One impact of a neutral 15 eV Ar atom on Mo(110) + 0.5 ML O (3-fold hollow, 2×1) (incident along the normal, on a line that passes 0.97 Å from Mo 0.1 Å below the top and 1.70 Å from Mo at the top, slab at 0 K, at the moment of the greatest force on the projectile) was studied in r2SCAN+rVV10 on r2SCAN geometries (remark: not checked against measurements; one trajectory, not a mean), where its E_pot − E_pot(slab at rest, projectile at ∞) equals 9.72 eV.

Within PBEsol on r2SCAN geometries, one impact of a neutral 25 eV Kr atom on Si(100)-(2×1), with one Cl on each dimer atom (incident along the normal, aimed at a point 0.1 Å from the highest Si atom, on a line that passes 0.75 Å from Cl 1.9 Å above the top and 0.10 Å from Si at the top, slab at 0 K, at the moment of the greatest force on the projectile) (remark: not checked against measurements; one trajectory, not a mean) is found to have an E_pot − E_pot(slab at rest, projectile at ∞) of 7.20 eV.

One impact of a neutral 35 eV Ar atom on amorphous Al2O3 with fluorine, reconstructed (incident along the surface normal, on a trajectory passing 1.32 Å from the F atom 0.7 Å above the top and 1.45 Å from the Al atom 0.5 Å below the top, substrate at 0 K, at the moment of maximum force on the projectile) was studied in r²SCAN (remark: not checked against measurements; one trajectory, not a mean; a learned potential made the glass), where its E_pot − E_pot(slab at rest, projectile at ∞) equals 10.70 eV.

Within r²SCAN, one impact of a neutral 75 eV Ar atom on pristine W(110) (θi = 0°, aim point 0.1 Å off the centre of the largest gap between the top atoms, impact parameters 1.57 Å and 1.73 Å to two W atoms at the top, T = 0 K, at the instant of maximum force on the projectile) (remark: not checked against measurements; one trajectory, not a mean) is found to have an E_pot − E_pot(slab at rest, projectile at ∞) of 51.53 eV.